Calculations on orthorhombic Al2InN3 (Cmc21) (at 300 kelvin) with r2SCAN meta-GGA yield a lattice thermal conductivity along the a axis within a single 100 nm grain of 13 W m⁻¹ K⁻¹, a lattice thermal conductivity along the b axis within a single 100 nm grain of 14 W m⁻¹ K⁻¹ and a phonon thermal conductivity in the c direction inside one 100 nm grain of 19 W m⁻¹ K⁻¹.
Calculations on norbergite (Mg3SiO4F2) (at 600 kelvin) with r2SCAN meta-GGA yield a lattice thermal conductivity along the a axis within a single 100 nm grain of 3.7 W m⁻¹ K⁻¹, a lattice thermal conductivity along the b axis within a single 100 nm grain of 4.0 W m⁻¹ K⁻¹ and a phonon thermal conductivity in the c direction inside one 100 nm grain of 4.4 W m⁻¹ K⁻¹.
With r2SCAN+U, we obtain for In2MoSbO8 (Cmmm) (at 300 K) a lattice thermal conductivity along the a axis within a single 100 nm grain of 14 W m⁻¹ K⁻¹, a lattice thermal conductivity along the b axis within a single 100 nm grain of 9.1 W m⁻¹ K⁻¹ and a phonon thermal conductivity in the c direction inside one 100 nm grain of 19 W m⁻¹ K⁻¹.
With r2SCAN meta-GGA, we obtain for rhombohedral BaMgS2O8 (R-3) (at 600 kelvin) a lattice thermal conductivity along the a axis within a single 100 nm grain of 1.5 W m⁻¹ K⁻¹, a lattice thermal conductivity along the b axis within a single 100 nm grain of 1.5 W m⁻¹ K⁻¹ and a phonon thermal conductivity in the c direction inside one 100 nm grain of 0.95 W m⁻¹ K⁻¹.
Calculations on La3Ga5HfO14 (P321) (at 300 K) with r2SCAN meta-GGA yield a lattice thermal conductivity along the a axis within a single 100 nm grain of 1.2 W m⁻¹ K⁻¹, a lattice thermal conductivity along the b axis within a single 100 nm grain of 1.2 W m⁻¹ K⁻¹ and a phonon thermal conductivity in the c direction inside one 100 nm grain of 1.6 W m⁻¹ K⁻¹.
Calculations on orthorhombic NiNaF3 (Pnma) (at 300 kelvin) with r2SCAN+U yield a lattice thermal conductivity along the a axis within a single 100 nm grain of 3.0 W m⁻¹ K⁻¹, a lattice thermal conductivity along the b axis within a single 100 nm grain of 3.1 W m⁻¹ K⁻¹ and a phonon thermal conductivity in the c direction inside one 100 nm grain of 2.9 W m⁻¹ K⁻¹.
With r2SCAN meta-GGA, we obtain for tetragonal Be2Ho2SiO7 (P-421m) (at 300 kelvin) a lattice thermal conductivity along the a axis within a single 100 nm grain of 4.2 W m⁻¹ K⁻¹, a lattice thermal conductivity along the b axis within a single 100 nm grain of 4.2 W m⁻¹ K⁻¹ and a phonon thermal conductivity in the c direction inside one 100 nm grain of 3.5 W m⁻¹ K⁻¹.
With r2SCAN+rVV10, we obtain for tetragonal CaSrSb (I4/mmm) (at 300 kelvin) a lattice thermal conductivity along the a axis within a single 100 nm grain of 3.9 W m⁻¹ K⁻¹, a lattice thermal conductivity along the b axis within a single 100 nm grain of 3.9 W m⁻¹ K⁻¹ and a phonon thermal conductivity in the c direction inside one 100 nm grain of 1.9 W m⁻¹ K⁻¹.
With r2SCAN+rVV10, we obtain for Sr2SeS (R-3m) (at 600 K) a lattice thermal conductivity along the a axis within a single 100 nm grain of 3.0 W m⁻¹ K⁻¹, a lattice thermal conductivity along the b axis within a single 100 nm grain of 3.0 W m⁻¹ K⁻¹ and a phonon thermal conductivity in the c direction inside one 100 nm grain of 2.9 W m⁻¹ K⁻¹.
Calculations on trigonal ZrLaSbO6 (P312) (at 600 kelvin) with r2SCAN meta-GGA yield a lattice thermal conductivity along the a axis within a single 100 nm grain of 2.5 W m⁻¹ K⁻¹, a lattice thermal conductivity along the b axis within a single 100 nm grain of 2.5 W m⁻¹ K⁻¹ and a phonon thermal conductivity in the c direction inside one 100 nm grain of 2.0 W m⁻¹ K⁻¹.
Calculations on CrOSe (C2/m) (at 600 K) with r2SCAN meta-GGA yield a lattice thermal conductivity along the a axis within a single 100 nm grain of 4.0 W m⁻¹ K⁻¹, a lattice thermal conductivity along the b axis within a single 100 nm grain of 6.0 W m⁻¹ K⁻¹ and a phonon thermal conductivity in the c direction inside one 100 nm grain of 6.9 W m⁻¹ K⁻¹.
Calculations on Zn2SiSe4 (I-42m) (at 600 K) with r2SCAN meta-GGA yield a lattice thermal conductivity along the a axis within a single 100 nm grain of 1.9 W m⁻¹ K⁻¹, a lattice thermal conductivity along the b axis within a single 100 nm grain of 1.9 W m⁻¹ K⁻¹ and a phonon thermal conductivity in the c direction inside one 100 nm grain of 3.0 W m⁻¹ K⁻¹.
Calculations on orthorhombic Ca5Te4Se (Immm) (at 300 kelvin) with r2SCAN+rVV10 yield a lattice thermal conductivity along the a axis within a single 100 nm grain of 3.9 W m⁻¹ K⁻¹, a lattice thermal conductivity along the b axis within a single 100 nm grain of 4.7 W m⁻¹ K⁻¹ and a phonon thermal conductivity in the c direction inside one 100 nm grain of 2.7 W m⁻¹ K⁻¹.
With r2SCAN+rVV10, we obtain for hexagonal DyCsS2 (P63/mmc) (at 600 kelvin) a lattice thermal conductivity along the a axis within a single 100 nm grain of 1.8 W m⁻¹ K⁻¹, a lattice thermal conductivity along the b axis within a single 100 nm grain of 1.8 W m⁻¹ K⁻¹ and a phonon thermal conductivity in the c direction inside one 100 nm grain of 0.94 W m⁻¹ K⁻¹.
With r2SCAN+rVV10, we obtain for orthorhombic SiP (Cmc21) (at 300 kelvin) a lattice thermal conductivity along the a axis within a single 100 nm grain of 34 W m⁻¹ K⁻¹, a lattice thermal conductivity along the b axis within a single 100 nm grain of 8.2 W m⁻¹ K⁻¹ and a phonon thermal conductivity in the c direction inside one 100 nm grain of 0.89 W m⁻¹ K⁻¹.
With r2SCAN meta-GGA, we obtain for orthorhombic SnSr2S3F2 (Pnma) (at 300 kelvin) a lattice thermal conductivity along the a axis within a single 100 nm grain of 2.0 W m⁻¹ K⁻¹, a lattice thermal conductivity along the b axis within a single 100 nm grain of 1.2 W m⁻¹ K⁻¹ and a phonon thermal conductivity in the c direction inside one 100 nm grain of 1.5 W m⁻¹ K⁻¹.